| formula | space group | case | functional | remark | electron effective mass [m_e] |
|---|---|---|---|---|---|
| monoclinic GaScIn2N4 | Cm | - | PBEsol | - | 0.14 |
| rhombohedral HfSiC2 | R3m | +1% uniaxial strain along [1-100] | PBE | doubtful | 0.47 |
| Cs5SrCaP3 | I-4m2 | - | PBE | doubtful | 0.44 |
| monoclinic HfO2 | - | - | LDA | - | 1.27 |
| monoclinic GeSi2N4 | Pm | +0.8% biaxial strain in the (001) plane | GFN1-xTB (tight binding) | - | 0.86 |
| monoclinic ordered Ga0.25Al0.75N | Pm | +2% biaxial strain in the (010) plane | LDA | - | 0.28 |
| GeSnS4 | I-4 | - | PBEsol | - | 0.34 |
| Pb2BrI3 | P3m1 | - | PBE+D3(BJ) | - | 0.40 |
| orthorhombic Cd3BeS2Se2 | Cmm2 | - | r2SCAN | - | 0.17 |
| monoclinic ZrPtS4 | P2/m | +1.5% uniaxial strain along [010] | vdW-DF-C09 | - | 0.44 |
| orthorhombic KCu2NbSe4 | Ama2 | - | PW91 | doubtful | 1.44 |
| tetragonal HfZrGe2O8 | I-4 | - | PBEsol | - | 0.86 |
| monoclinic LuNbO4 | P2_1 | - | PBEsol | doubtful | 1.76 |
| BiSb5Se9 | - | two-dimensional crystal, +2.4% uniaxial strain in its plane, at right angles to a shortest lattice vector, other dimensions held | WC | - | 0.11 |
| MgZnSi2O6 | C2/c | +2.25% shear strain between [100] and [010] | PBEsol | - | 0.45 |
| cubic Tl3NbSe4 | I-43m | on the lattice of Tl3VSe4 | WC | - | 1.42 |